compound; space group; system; functional; remark; result
TiIrO4; Cmmm; neutral H interstitial, 24-atom cell; r²SCAN+rVV10; -; density of electronic states g(E) within roughly 0.4 eV on either side of the Fermi level 0.300 states/eV per atom
ordered Ta₀.₅Nb₀.₅C; No. 187; -; LDA; -; density of electronic states g(E) within roughly 0.4 eV on either side of the Fermi level 0.419 states/eV per atom
Hf3P2; Pnma; -; PBEsol; -; density of electronic states g(E) within roughly 0.4 eV on either side of the Fermi level 0.449 states/eV per atom
CsCl-type MoTa; -; -; PBEsol; doubtful; density of electronic states g(E) within roughly 0.4 eV on either side of the Fermi level 0.660 states/eV per atom
Y₃FeCu intermetallic; No. 176; -; PBE; -; "density of electronic states g(E) within roughly 0.4 eV on either side of the Fermi level 1.072 states/eV per atom; electron spin polarization in an energy window around E_F -10.41 %; highest spin moment of any atom 0.746 μ_B"
hafnium titanium molybdenum nitride Hf₃Ti₂MoN₆; No. 6; Cl_{N} defect (next to 1 Hf, 2 Mo and 3 Ti), 16.7% Cl; r2SCAN; -; density of electronic states g(E) within roughly 0.4 eV on either side of the Fermi level 0.325 states/eV per atom
Si4C3Ge; Pmm2; neutral Ge-on-Si antisite (next to 2 C), 32-atom cell; PBEsol; -; density of electronic states g(E) within roughly 0.4 eV on either side of the Fermi level 0.102 states/eV per atom
Hf4TiC5; R-3m; B substituting for C (site 3 of 3), 5% B; r2SCAN; -; density of electronic states g(E) within roughly 0.4 eV on either side of the Fermi level 0.152 states/eV per atom
S₂Se₃Te₃Ti₄; No. 156; Sb_{Ti} defect (next to 3 S and 3 Se), 6.25% Sb; LDA; -; density of electronic states g(E) within roughly 0.4 eV on either side of the Fermi level 0.651 states/eV per atom
NaCl-type NTh; -; S_{N} defect, 1 in 16; PBEsol+SOC; -; density of electronic states g(E) within roughly 0.4 eV on either side of the Fermi level 0.448 states/eV per atom
Ag₆AlSn intermetallic; No. 25; -; PBE; -; density of electronic states g(E) within roughly 0.4 eV on either side of the Fermi level 0.290 states/eV per atom
vanadium selenide VSe₂; No. 164; v_{Se}⁰ defect, 24-atom cell; PBE+D3(BJ); -; "density of electronic states g(E) within roughly 0.4 eV on either side of the Fermi level 0.659 states/eV per atom; electron spin polarization in an energy window around E_F 2.19 %; total spin magnetic moment of the cell 2.117 μ_B; highest spin moment of any atom 0.525 μ_B"